{"formula": "rock-salt ScS", "sg": "Fm-3m", "case": "+3% biaxial strain in the (111) plane, other dimensions held", "xc": "r²SCAN", "remark": "without LO-TO splitting", "highest phonon wavenumber at q = 0 (without LO–TO splitting) [cm⁻¹]": 281}
{"formula": "zinc blende SiC", "case": "uniaxial strain ∥ [110]: -1.6%", "xc": "PBEsol", "electron band mass [mₑ]": 0.29, "expt.": "unstrained SiC (zincblende, F-43m): electron mass 0.31 m_e"}
{"formula": "hcp Ag", "xc": "r²SCAN", "remark": "doubtful", "average nearest-neighbor distance [Å]": 2.890}
{"formula": "MoP₂", "sg": "#191", "xc": "r²SCAN", "average volume per atom [A^3/atom]": 13.8}
{"formula": "BeCdSSe", "sg": "#156", "xc": "PBEsol+D3(BJ)", "bulk modulus B0 [GPa]": 68}
{"formula": "TaWC", "sg": "#156", "case": "with the lattice vectors of TaNbC", "xc": "r²SCAN", "remark": "without LO-TO splitting", "highest phonon wavenumber at q = 0 (without LO–TO splitting) [cm⁻¹]": 616}
{"formula": "YB₆", "sg": "#221", "xc": "r²SCAN", "lattice parameter along the a axis [Å]": 4.090, "density [g/cm3]": 3.732, "average nearest-neighbor distance [Å]": 1.823, "expt.": "a = 4.08 Å (CaB6 type), density 3.7 g/cm³"}
{"formula": "NaBiSe₂", "sg": "#166", "case": "with the lattice vectors of NaInSe₂", "xc": "rSCAN", "directional harmonic mean hole mass ⟨1/mh*⟩⁻¹ [mₑ]": 0.880}
{"formula": "AgCuSn₂", "sg": "#164", "xc": "r²SCAN", "softest optical mode frequency at q = 0 (negative if unstable) [cm⁻¹]": 89.34}
{"formula": "NbAs", "sg": "P63/mmc", "xc": "SCAN", "average DOS within approximately ±0.2 eV of the Fermi level [states/eV per atom]": 0.446, "average Fermi velocity [10⁵ m/s]": 2.700}
{"formula": "hcp Lu", "xc": "r²SCAN", "in-plane ρλ product [10⁻¹⁶ Ω m²]": 15.46, "ρλ figure of merit for c-axis transport [10⁻¹⁶ Ω m²]": 5.897}
{"formula": "TiWAl₆", "sg": "#65", "xc": "PBEsol", "bulk modulus B0 [GPa]": 135}